r²SCAN+D3(BJ)-ATM run on Ag3Cu [P4/nmm] finished: volume = 15.6 Å³ per atom
GGA-PBEsol run on PdSnSe4, neutral v(Sn) in a sheet, 36-atom host supercell, chemical potentials taken from the elemental phases finished: defect formation energy = 3.46 eV
HISS run on NaTaN2 (110) [I-42d], 7.5 Å thin film (remark: doubtful: it includes the strain energy of another functional's geometry) finished: surface energy = 2.07 J/m²
GGA-PBEsol run on LaBi2Sb2 (100) [Cmcm], 4.5 Å thin film finished: density of states within about 0.2 eV of the Fermi level = 0.338 states/eV per atom
MACE-MPA-0 (machine-learned potential) run on Pt5Al [P4/mmm], (110) surface, 9.8 Å film finished: surface energy = 1.80 J/m²
r²SCAN+SOC run on Ca2LaAg2Ge2 [R-3m], (11-20) surface, 11.4 Å film (remark: doubtful: it includes the strain energy of another functional's geometry) finished: surface energy = 0.96 J/m²
EAM (force field) run on Ta2WMo [P4/mmm] finished: shear modulus (Hill average) = 94.74 GPa, Young's modulus (Hill average) = 249.8 GPa, elastic constant C11 = 330.9 GPa, elastic constant C12 = 177.2 GPa, elastic constant C13 = 178.4 GPa, elastic constant C33 = 333.1 GPa
HSE run on Mn4Ir7Ge6 [Im-3m], Fe(Mn), on 1 of 8 sublattice sites (remark: not the ground state) finished: density of states within about 0.4 eV of the Fermi level = 0.252 states/eV per atom, spin polarisation near the Fermi level = 35.86 %, net spin moment of the cell = 38.9 μB, largest spin moment on one atom = 4.470 μB
GGA-PBEsol run on HgInPSe [R3m], (11-20) surface, 12.6 Å film finished: electron affinity = 4.62 eV
PBEsol+D3(BJ) run on Sr2AgBi [Fm-3m], (110) surface, 11.2 Å film finished: work function = 2.43 eV
r²SCAN run on Cu6Zn3Sn3S8Se4 [Cm], P(Se) (site 4 of 4), 12.5% P-doped finished: lattice constant a = 7.785 Å, lattice constant b = 7.705 Å, lattice constant c = 17.04 Å, mean distance from the doped site to its 4 nearest neighbours = 2.315 Å, change in volume per atom = -0.530 %
r²SCAN run on Hf4Ir4Co4Zn3In [P-43m] finished: density of states within about 0.4 eV of the Fermi level = 0.423 states/eV per atom, spin polarisation near the Fermi level = 9.39 %, largest spin moment on one atom = 1.019 μB
r²SCAN run on rock-salt hafnium nitride [Fm-3m], Lu(Hf), on 1 of 27 sublattice sites finished: lattice constant a = 4.531 Å, mean distance from the doped site to its 6 nearest neighbours = 2.302 Å, change in volume per atom = 0.407 %
HSE run on TaTi2Fe3As3 [Amm2] finished: density of states within about 0.4 eV of the Fermi level = 0.327 states/eV per atom, energy of mixing from TiFeAs and TaFeAs in the P-62m structure = 67.88 meV/atom
GGA-PBEsol run on CsAu3S2 [P-3m1], neutral O interstitial, 36-atom cell, from the pure elements finished: defect formation energy = -0.22 eV
WC run on BiAs3 (0001) [R-3m], 11.0 Å thin film (remark: doubtful: it includes the strain energy of another functional's geometry) finished: surface energy = 0.23 J/m²